Computed values

LiPd₂Sn in #225, iron atom occupying a palladium lattice site (FePd), 1/16 substitution | AM05 (remark: doubtful: it includes the strain energy of another functional's geometry) | substitution energy: 1.77 eV
AlVTe₄ in #10, 2D form, 1 ML | PBE+D3(BJ) | density of states within about 0.2 eV of the Fermi level: 0.596 states/eV per atom | spin polarisation near the Fermi level: 50.63 %